Q: What does r2SCAN+rVV10//rev-vdW-DF2 give for the reaction Mo((CH$_{3}$)$_{3}$CN)2(N(CH$_{3}$)$_{2}$)2* → Mo((CH$_{3}$)$_{3}$CN)2(CH$_{3}$NCH$_{2}$)(N(CH$_{3}$)$_{2}$)* + H* on Mo(321) precovered with 7.8 O per nm² (slab area 1.67 × 10⁻¹⁴ cm² per cell) (remark: the same calculation in rev-vdW-DF2 missed its lab check on clean surfaces' barriers; the layer rearranges into a higher form than its reference, and a lower one may exist)?
A: The energy of the activated complex relative to the reactant in the gas phase is -2.44 eV.

Task: estimate the r2SCAN with HSE06 band edges result for substitutional boron on the selenium site in ordered Mg$_{0.125}$Zn$_{0.875}$Se (F$\bar{4}$3m) (ordered alloy, 16e site, CN = 4 (Zn), mean bond 2.47 Å, B at -0.01 eV and Se at -1.7 eV relative to their elemental phases, under the growth that favours the defect most) (remark: not checked against measurements).
Answer: formation energy with the Fermi level at midgap 4.23 eV

Q: What does LC-ωPBE-D3(BJ)/SMD//B3LYP-D4 with no outer waters give for the aqueous conversion of [Co(C10H8N2)(H2O)4]²⁺ (octahedral, quartet, ligand bound by 2 ring N) to [Co(C10H8N2)(H2O)3]²⁺ (trigonal bipyramidal, quartet, ligand bound by 2 ring N) (balanced by liquid water; ligand, in any protonation state: 2,2′-bipyridine) (remark: not checked against measurements)?
A: The standard Gibbs free energy change at 25 °C is 6.2 kJ/mol.

Task: estimate the r2SCAN+rVV10 result for the etch step F2(g) → 2 F (together on a further Si), with the surface's Ge-Si and Si-F parted, and Ge-F formed (the first reaction of F2 near the Ge-Si back bond of (*Si)GeF3; once the site has reacted with 2 F2) on Si$_{0.5}$Ge$_{0.5}$(100)-(2×1) with one F per dimer atom (near the site: one Si atom starts bonded to Si at 2.35, Si at 2.37, Si at 2.37, Ge at 2.38 Å, 1.22 nm² cell) (remark: one random arrangement of the alloy).
Answer: zero-point energy correction to the pre-reaction adsorption energy 0.02 eV and ZPE(product) − ZPE(separated reactants) 0.08 eV